Simulation summary

ZrO2, tetragonal, S.G. P42/nmc, cation sites 6.25% Zn and 6.25% Mo, relaxed lattice parameters and positions (zero stress), one Zr28Zn2Mo2O64 SQS, no configurational averaging | r²SCAN+rVV10 (remark: the tetragonal cell is distorted, and is tetragonal only on average; the cell is held, and may deform if free) | effective polar optical phonon frequency 236 1/cm
tetragonal (P42/nmc) Hf0.5Zr0.5O2 with Si on 6.25% of the cation sites and Ce on 6.25% of the cation sites, stress-free, one quasi-random Hf14Zr14Si2Ce2O64 cell | r²SCAN+rVV10 (remark: the tetragonal cell is distorted, and is tetragonal only on average; the cell is held, and may deform if free) | effective polar optical phonon frequency 238 1/cm